## cubic BAs, As–Si complex (As<sub>B</sub>–Si<sub>B</sub>), minimum-energy configuration at every charge state
r2SCAN meta-GGA results
remark: the pair may not be bound; not checked against measurements
lowest eigenvalue of the elastic dipole tensor in charge state +1, with the Fermi level at the VBM (positive for lattice expansion): 23.8 eV
intermediate principal component of the defect elastic dipole in charge state +1, Fermi energy at the valence-band maximum, positive for a defect that expands the host: 28.8 eV
largest principal value of the elastic dipole tensor in charge state +1 with the Fermi level at the VBM (positive for lattice expansion): 33.7 eV

## antiferrodistortive SrTiO<sub>3</sub>, Mo-on-Ti substitution, charge -1, spin 3/2, about C4h symmetry, nucleus: Mo with 6 O at 2.02 Å, part of the defect and with the most spin
DD-PBE0 on HSE06 geometries results
remark: not checked against measurements; some of the distortion may be the host's own
quadrupole coupling constant e²qQ/h of ⁹⁵Mo: -0.07 MHz

## amorphous 3:2:1 indium-gallium-zinc oxide, O atom (neighbours Zn at 1.93 Å (which has 4 O), Zn at 1.96 Å (5 O), Zn at 1.97 Å (4 O), In at 2.08 Å (5 O)), quenched structure 3, no defects, broadening of 1 eV, energy axis shifted so the ZnO peak matches experiment
r2SCAN with half a core hole results
remark: such values missed their lab check; a learned potential made the glass
oxygen K-edge XAS onset (0.25 Mb cross-section threshold): 532.27 eV
center of mass of the O K-edge XAS spectrum between 528 and 548 eV: 538.97 eV
energy position of peak 1 of 3 in the O K-edge X-ray absorption near-edge structure: 536.1 eV
absorption peak position E<sub>peak</sub> at the O K edge (peak 2 of 3): 539.4 eV
O K-edge XAS peak energy E<sub>peak</sub> (3rd of 3): 546.5 eV

## otherwise H-passivated Ge(110) surface, reaction SiH2Br2(g) → SiH2Br* + Br* (dissociative adsorption) at two bonded surface atoms (bare Ge and bare Ge), in-plane supercell area 1.36 nm²
rev-vdW-DF2//r2SCAN+rVV10 results
remark: r2SCAN+rVV10 missed its lab check on barriers
activation barrier relative to the adsorbed state: 0.36 eV
apparent activation energy (TS relative to the separated reactants): -0.01 eV
reverse reaction barrier: 1.46 eV
overall barrier height, largest energy difference between any state and a later, higher one: 0.36 eV

## (101) surface of α-cristobalite SiO<sub>2</sub> with 4.9 Q³ silanols/nm², band of the O-H stretch of hydrogen-bonded OH bonded to Si (one mode per cell) at the reacting site after the step Zr-O-H* + HfCl4 → Zr-O-HfCl3* + HCl (earlier: ZrCl4 binds at O-H and loses Cl as HCl, then H2O replaces the grafted group's Cl with OH, releasing HCl (three times)), 1.6 nm² per periodic cell
DFT (PBEsol) results
remark: the product may have lower forms
bond length averaged over the stretching bonds: 0.992 Å

## the reaction SiF2I* → SiF2* + I* on Mo/Si-terminated tetragonal MoSi2(110)
rev-vdW-DF2 results
remark: not checked against measurements
ΔE of reaction with adsorbates at infinite separation: 0.16 eV

## O penetration into stepped Ir(211), weakest-bound of 4 O adatoms per supercell (5.5 atoms/nm²), from its preferred subsurface site in the top 2.15 Å to its preferred site 2.15 to 4.3 Å below the surface, others still adsorbed
r2SCAN+rVV10 + harmonic transition-state theory on rescaled rev-vdW-DF2 geometries and vibrations results
remark: not checked against measurements
common logarithm of the first-order rate constant (s⁻¹) at 200 °C: -23.5
common logarithm of the first-order rate constant (s⁻¹) at 300 °C: -17.1
common logarithm of the first-order rate constant (s⁻¹) at 400 °C: -12.6

## amorphous 3:1:1 indium-gallium-zinc oxide, O atom (neighbours In at 2.08 Å (which has 4 O), In at 2.21 Å (5 O), In at 2.32 Å (6 O), In at 2.34 Å (4 O); 3.19 Å from the defect) at an O vacancy holding one H (charge 0; as H on metal; the missing O was bonded to 1 In and 3 Zn; nearest metals Zn at 2.0 Å, Zn at 2.0 Å, In at 2.2 Å, Zn at 2.8 Å and In at 3.0 Å)
r2SCAN meta-GGA results
remark: a learned potential made the glass; it may ionize in a larger cell; this form is never the stable one in HSE06
l = 0 component of the spin population in the atom's PAW augmentation sphere: 0.014 electrons
p-orbital spin population in the atom's PAW sphere: 0.101 electrons

## Al<sub>2</sub>O<sub>3</sub> (amorphous, bare surface), surface Al atom (bonded to 2 O, and to F and C of the adsorbate; 0.1 Å above the adsorbate-free surface's top heavy atom) beside reacted CF2 (split into CF (on Al and O) and F (on Al)), coverage = 0.90/nm2
r2SCAN ΔSCF on r2SCAN+rVV10 geometries results
remark: its lab check passed, but had no case like this; one small patch, and a learned potential made the glass; its calibration, in a metal, may not carry over; other products may be lower
Al 2p3/2 binding energy (referenced to the vacuum level of the adsorbate-free surface, calibrated to one measured line): 79.49 eV

## the gas-phase abstraction RhF6 + SiCl3 → RhF5 + SiCl3F
ωB97X-D3(BJ) results
r(Rh–F) of the reacting bond in the first reactant: 1.81 Å
Rh–F Mayer bond order in the first reactant (reacting bond): 0.90
Hirshfeld partial charge on the Rh atom of the first reactant: 1.05 e

## the reaction SiH4* → SiH3* + H* on Si-terminated NbSi2(10-12) precovered with 16.3 F per nm², 1.53 nm² cell
rev-vdW-DF2 results
remark: the layer has a lower arrangement that the search missed; the surface itself rearranges; the layer rearranges into a higher form than its reference, and a lower one may exist; may include a further rebuilding of the surface
Si-H separation at the saddle point for the dissociating bond: 1.95 Å
abs(ν<sub>imag</sub>) at the TS, rigid slab: 770 cm^-1
Bader charge on the adsorbate in the transition state (net): -0.02 e
ZPE correction to E<sub>a</sub>,fwd: -0.04 eV

## GaAs (space group F-43m), ordered alloy formed by replacing 1 out of every 8 Ga atoms with Mn, F-43m Ga<sub>7</sub>MnAs<sub>8</sub> cell, zero net charge, (111)[11-2] shear deformation with all other strains free to relax
r2SCAN meta-GGA results
E<sub>strain</sub> at shear strain γ = 21%: 75.5 meV per atom
E<sub>strain</sub> at shear strain γ = 24.5%: 99.6 meV per atom
E<sub>strain</sub> at shear strain γ = 28%: 125.6 meV per atom
E<sub>strain</sub> at shear strain γ = 31.5%: 153.2 meV per atom
E<sub>strain</sub> at shear strain γ = 33.3%: 167.9 meV per atom
E<sub>strain</sub> at shear strain γ = 35%: 181.3 meV per atom